Simulation summary

ωB97M-V//r2SCAN+rVV10 predicts that CH3/H/Si0.5Ge0.5(100)-(2×1) with 1 ML H, i.e. one H per surface dimer atom (non-dissociative adsorption, θ = 0.82 nm⁻²) (remark: not checked against measurements; one random arrangement of the alloy; at best metastable, as a reacted form is lower in r2SCAN+rVV10; a bond of the surface opens) has an adsorption energy, negative when adsorption is favourable of -1.39 eV.
ωB97M-V//r2SCAN+rVV10 predicts that NF3 adsorbed on the amorphous HfO2 surface carrying 6.7 OH per square nanometre (non-dissociative adsorption, θ = 0.84 nm⁻²) (remark: not checked against measurements; one small patch, and a learned potential made the glass) has an adsorption energy, negative when adsorption is favourable of -0.49 eV.